Simulation summary

According to SevenNet-l3i5 (machine-learned potential), Nb2Ni3Pt6Sc [C2/m, No. 12] has an atomic volume of 15 Å³/atom. According to DFT (r2SCAN), AsBIn4P2Sb2 [Cm, No. 8] has an atomic volume of 26 Å³/atom.